DFT results

We ran r²SCAN on a free-standing 2.94 nm thick (110) film of moly disilicide (MoSi2) in I4/mmm (13 atomic layers, with 5.6 O atoms/nm² adsorbed in an ordered layer on the top face, 300 K, current along [1-1-1], by projection on atomic spheres) and found that its relative surface-state contribution to the ballistic conductance (states with over 75% weight within 5 Å of the surface) is 44 %.